First-principles data

| Compound | Space group | Functional | Result |
|---|---|---|---|
| hexagonal Zn3Sr2Ba2Si5 | P-6m2, #187 | DFT-r2SCAN | volume-normalised absorption cross-section of a small spherical particle in water over 400–700 nm 16 μm²/μm³; volume-normalised absorption cross-section of a small spherical particle in water over 700–1350 nm 6.1 μm²/μm³ |
| Rb3Ce3TiS8 | R-3m | r2SCAN+rVV10 | magnetic moment per atom 0.2 μB per atom |
| tetragonal tantalum digermanide (TaGe2) | P4/nmm, #129 | DFT-r2SCAN | interband contribution to ε_2 at 0.5 eV 14; interband contribution to ε_2 at 0.75 eV 12; interband contribution to ε_2 at 1 eV 16; interband contribution to ε_2 at 1.25 eV 17; interband contribution to ε_2 at 1.5 eV 14; interband contribution to ε_2 at 2 eV 11 |
| BaPdIn4 | Pmma | DFT-r2SCAN | heat of formation -0.5 eV atom⁻¹ |